VS (#194) by r2SCAN → TD-DFT optical penetration depth δp at λ = 30.4 nm 40.2 nm, TD-DFT optical penetration depth δp at λ = 58.4 nm 9.6 nm, TD-DFT reflectivity R at λ = 30.4 nm 0.17 %, TD-DFT reflectivity R at λ = 58.4 nm 25.5 %
BiCdRh (#216) by r2SCAN+rVV10 → E_form -0.13 eV/atom